{"compound": "WSe2(0001)/SrF2(110) heterojunction", "method": "r2SCAN+rVV10 with HSE06 band edges", "valence offset (film less substrate) [eV]": 3.70, "conduction offset (film less substrate) [eV]": -3.96}
{"compound": "Ga2AsP(112) [zincblende (110)]/SiGe(110) heterojunction, lattice match 2", "method": "r2SCAN+rVV10 with HSE06 band edges", "remark": "not checked against measurements", "valence offset (film less substrate) [eV]": -0.49, "conduction offset (film less substrate) [eV]": 0.26}
{"compound": "Ba3V2O8(0001)/trigonal La2O3(0001) heterojunction", "method": "r2SCAN+rVV10 with HSE06 band edges", "valence offset (film less substrate) [eV]": -0.93, "conduction offset (film less substrate) [eV]": -0.86}
{"compound": "GaP(110)/CuGaS2(110) heterojunction", "method": "HSE06", "valence offset (film less substrate) [eV]": 0.22}
{"compound": "YOF(0001)/CuPN2(110) heterojunction", "method": "r2SCAN+rVV10 with HSE06 band edges", "valence offset (film less substrate) [eV]": -2.13, "conduction offset (film less substrate) [eV]": 1.24}
{"compound": "SrNiF6(10-10)/LaP(100) heterojunction", "method": "r2SCAN+rVV10 with HSE06 band edges", "valence offset (film less substrate) [eV]": -3.52, "conduction offset (film less substrate) [eV]": 0.24}
{"compound": "ZnAl2Se4(001)/Cu2CdGeSe4(001) heterojunction", "method": "r2SCAN+rVV10 with HSE06 band edges", "valence offset (film less substrate) [eV]": -0.78, "conduction offset (film less substrate) [eV]": 1.63}
{"compound": "cubic ZnS(110)/CuAlS2(110) heterojunction", "method": "r2SCAN+rVV10 with dielectric-dependent hybrid r2SCAN band edges", "valence offset (film less substrate) [eV]": -0.87}
{"compound": "CuInTe2(103)/Ba3Nb2O8(01-15) heterojunction", "method": "r2SCAN+rVV10 with HSE06 band edges", "valence offset (film less substrate) [eV]": 3.61, "conduction offset (film less substrate) [eV]": -1.75}
{"compound": "HgCdTe2(001) [zincblende (100)]/InGaSb2(001) [zincblende (100)] heterojunction, lattice match 2", "method": "HSE06", "remark": "not checked against measurements", "valence offset (film less substrate) [eV]": -0.40, "conduction offset (film less substrate) [eV]": -0.06}
{"compound": "Cu2ZnGeSe4(101)/cubic CdSe(110) heterojunction", "method": "r2SCAN+rVV10 with HSE06 band edges", "valence offset (film less substrate) [eV]": 0.71, "conduction offset (film less substrate) [eV]": 0.12}
{"compound": "YScO3(100)/GdTaO4(001) heterojunction", "method": "r2SCAN+rVV10 with HSE06 band edges", "remark": "4f levels left out", "valence offset (film less substrate) [eV]": 0.76, "conduction offset (film less substrate) [eV]": 1.46}
{"compound": "AlInP2(112) [zincblende (110)]/ZnSiAs2(110) heterojunction, lattice match 3", "method": "r2SCAN+rVV10", "remark": "not checked against measurements", "valence offset (film less substrate) [eV]": -0.46, "conduction offset (film less substrate) [eV]": 0.02}
{"compound": "Y2Si2O7(110)/orthorhombic BaTiO3(100) heterojunction", "method": "r2SCAN+rVV10 with HSE06 band edges", "valence offset (film less substrate) [eV]": -0.75, "conduction offset (film less substrate) [eV]": 2.35}
{"compound": "I-42d CuInSe2(101) on I-42d MgGeAs2(101), fit 2", "method": "HSE06", "remark": "this method missed its lab check", "valence offset (film less substrate) [eV]": -0.36, "conduction offset (film less substrate) [eV]": -1.15}
{"compound": "MgAl2O4(100)/SrTiN2(001) heterojunction", "method": "r2SCAN+rVV10 with HSE06 band edges", "valence offset (film less substrate) [eV]": -3.22, "conduction offset (film less substrate) [eV]": 2.13}
{"compound": "P4/nmm NaMgAs(001) on Pmn21 Cu2MgSiS4(010)", "method": "r2SCAN+rVV10 with HSE06 band edges", "valence offset (film less substrate) [eV]": 1.75, "conduction offset (film less substrate) [eV]": 0.40}
{"compound": "R-3m KLaS2(10-14) on C2/m As2Te3(001)", "method": "r2SCAN+rVV10 with HSE06 band edges", "valence offset (film less substrate) [eV]": -1.22, "conduction offset (film less substrate) [eV]": 1.56}
{"compound": "GaAs(100)/Ba2ZnO3(001) heterojunction", "method": "r2SCAN+rVV10 with HSE06 band edges", "valence offset (film less substrate) [eV]": 2.57, "conduction offset (film less substrate) [eV]": -0.59}
{"compound": "P-62m CaAgP(10-10) on P4/nbm BaAl2Te4(100)", "method": "r2SCAN+rVV10 with HSE06 band edges", "valence offset (film less substrate) [eV]": 1.27, "conduction offset (film less substrate) [eV]": -0.60}
{"compound": "MgSc2S4(110)/CaMg2Sb2(10-11) heterojunction", "method": "r2SCAN+rVV10 with HSE06 band edges", "valence offset (film less substrate) [eV]": -2.37, "conduction offset (film less substrate) [eV]": -0.93}
{"compound": "BaO(100)/Au2O3(010) heterojunction", "method": "r2SCAN+rVV10 with HSE06 band edges", "valence offset (film less substrate) [eV]": 0.44, "conduction offset (film less substrate) [eV]": 1.16}
{"compound": "Sc2Se3(001)/BaS(100) heterojunction", "method": "r2SCAN+rVV10 with HSE06 band edges", "valence offset (film less substrate) [eV]": 0.57, "conduction offset (film less substrate) [eV]": -1.24}
{"compound": "I-42d ZnSiAs2(100) on I-42d ZnSnP2(100), fit 3", "method": "HSE06", "remark": "not checked against measurements", "valence offset (film less substrate) [eV]": 0.16, "conduction offset (film less substrate) [eV]": 0.14}
{"compound": "BaMg2As2(0001)/LaYO3(110) heterojunction", "method": "r2SCAN+rVV10 with HSE06 band edges", "valence offset (film less substrate) [eV]": 2.50, "conduction offset (film less substrate) [eV]": -2.28}
{"compound": "RuP2(010)/Ba3P2O8(01-15) heterojunction", "method": "r2SCAN+rVV10 with HSE06 band edges", "valence offset (film less substrate) [eV]": 3.58, "conduction offset (film less substrate) [eV]": -2.43}
{"compound": "F-43m AlAs(110) on F-43m CdS(110)", "method": "r2SCAN+rVV10 with dielectric-dependent hybrid r2SCAN band edges", "valence offset (film less substrate) [eV]": 1.10}
{"compound": "YTaO4(001)/Ho2O3(100) heterojunction", "method": "r2SCAN+rVV10 with HSE06 band edges", "remark": "4f levels left out", "valence offset (film less substrate) [eV]": -0.62, "conduction offset (film less substrate) [eV]": -0.52}
{"compound": "Mg3P2O8(011)/NdNbO4(010) heterojunction", "method": "r2SCAN+rVV10 with HSE06 band edges", "remark": "4f levels left out", "valence offset (film less substrate) [eV]": -0.52, "conduction offset (film less substrate) [eV]": 1.54}
{"compound": "Si2CN4(100)/LiI(110) heterojunction", "method": "r2SCAN+rVV10 with HSE06 band edges", "valence offset (film less substrate) [eV]": -1.42, "conduction offset (film less substrate) [eV]": -0.61}
{"compound": "Sr3GeO(010)/CaO2(001) heterojunction", "method": "r2SCAN+rVV10 with HSE06 band edges", "valence offset (film less substrate) [eV]": 4.24}
{"compound": "Ag4SiO4(110)/ZnO2H2(001) heterojunction", "method": "r2SCAN+rVV10 with HSE06 band edges", "valence offset (film less substrate) [eV]": 1.86, "conduction offset (film less substrate) [eV]": -1.27}